Simulation summary

the reaction cyclo[C(CH)CHCHCHCH]* → cyclo[C(C)CHCHCHCH]* + H* on Ir(111) by optB88-vdW//rev-vdW-DF2 (remark: the same calculation in rev-vdW-DF2 missed its lab check) => E_a from the adsorbed reactant 0.71 eV
TaP (tantalum phosphide) (I41md, No. 109), free-standing [100] NW (diameter 0.6 nm), 6 atoms/cell, cell formula Ta3P3 by r2SCAN (remark: this method missed its lab check on elements' work functions) => work function 4.04 eV